Simulation summary

Ga<sub>2</sub>NbTiAs<sub>2</sub> in P4mm, No. 99 was studied in HSE06, where its lowest zone-center optical phonon frequency (negative if imaginary) equals 82.08 cm⁻¹. HgPb<sub>2</sub>Se<sub>2</sub>Cl<sub>2</sub> in C2/m, No. 12 was studied in r²SCAN, where its hole conductivity effective mass (directional harmonic mean) equals 2.227 m_0.